Simulation summary

* palmierite-type strontium phosphate: HSE06 calculated least direct gap 7.61 eV
* hexagonal MnFeAl (space group P63/mmc, no. 194): r²SCAN largest atomic moment 3.48 μB, magnetisation 1.73 T, size of the spin polarisation at Fermi level 40 %, lead of parallel spins over the best other order 27 meV per magnetic atom
* Na4CoO3 (space group Cc): r2SCAN+U largest atomic moment 2.38 μB, magnetisation 0.00 T, lead of parallel spins over the best other order -3 meV per magnetic atom
* monoclinic WAl15Bi8As8 (space group C2, no. 5): HSE06 calculated band gap 0.47 eV